formula  symmetry  theory  remark  net magnetic moment [μB per atom]
TbRu2Sb  Fm-3m  r2SCAN meta-GGA  4f moments left out  0.00
RbAlTe2  C2/c  r2SCAN meta-GGA  -  0.00
Ni2BeSi  P4/mmm  r2SCAN meta-GGA  -  0.00
Rb2Be2O3  C2/c  r2SCAN+rVV10  -  0.00
NaI3Br3  P1  r2SCAN+rVV10  -  0.00
HfPdSb  Pnma  r2SCAN meta-GGA  -  0.00
NaPd3H  Pm-3m  r2SCAN meta-GGA  -  0.00
TiAs2O5  Cc  r2SCAN+rVV10  -  0.00
TmHg2  P6/mmm  r2SCAN meta-GGA  4f moments left out  0.00
Ca4GeSeS4  I4  HSE06 hybrid DFT  -  0.00
Tl2TiF6  Fm-3m  r2SCAN+rVV10  -  0.00
La3SnB  Pm-3m  r2SCAN+rVV10  -  0.00